Computed values

Calculations on the α-vanadia(100) surface (5.3 Å slab) with LDA (remark: doubtful: it includes the strain energy of another functional's geometry) yield a surface energy of 0.50 J/m2.
Calculations on the point defect V(Zn)⁰ in HfRh2Zn (Fm-3m, No. 225) (simulation box of 32 atoms) with HSE06 yield a density of states within about 0.4 eV of the Fermi level of 0.180 states/eV per atom.
Calculations on 2H-niobium diselenide with r²SCAN (remark: doubtful: the cells may differ in a second way, such as a distortion that only some of them made, so their differences needn't come from the stated change) yield a density of states within about 0.4 eV of the Fermi level of 0.710 states/eV per atom.
Calculations on the point defect Sb(Se) (site 3 of 3) in ZrSn2Se6 (P-3m1, No. 164) (1 in every 24 substituted) with r²SCAN+rVV10 (remark: doubtful: it includes the strain energy of another functional's geometry) yield a substitution energy of 1.75 eV.
With PBEsol, we obtain for ordered Rb0.5K0.5Cl2 (P-1, No. 2) a calculated band gap of 2.71 eV.
With rVV10, we obtain for the point defect Li(i)⁰ in tellurium tetrabromide (P-1, No. 2) (simulation box of 30 atoms) a calculated widest gap near the Fermi level of 1.235 eV and a calculated gap between filled and empty levels of 0.266 eV.
Calculations on the (0001) surface of Rb2HfCl6 (R-3) (11.6 Å film) with PBEsol yield an electron affinity of 2.71 eV.
Calculations on the point defect Lu(Y) in Y2ScAlO6 (P2_1/c, No. 14) (1 in every 8 substituted) with PET-OMat-S (machine-learned potential) yield a substitution energy of -0.10 eV.